missing oxygen atom in amorphous In-Al oxide with an In-to-Al atomic ratio of 2:1, n = 10 electron-trap sites, EF = E_CBM / DFT (r2SCAN) (remark: a learned potential made the glass; not checked against measurements) / share of sites whose stable charge is +2: 90 % / share of sites whose stable charge is 0: 10 %